First-principles data

compound; case; theory; remark; ⁶⁷Zn quadrupole coupling constant (C_Q) [MHz]
amorphous InGaZnO4; Zn atom (bonded to 4 O at 1.92 to 2.02 Å), defect-free, quenched sample 7; LAK on r2SCAN geometries; "such values missed their lab check; a learned potential made the glass; the sign means little, as η is near 1"; -25.9